1. gaseous AuCl3⁺, doublet, rearranged, cation of: gold trichloride: ωB97X-D3(BJ) shortest d(Au–Cl) 2.204 angstrom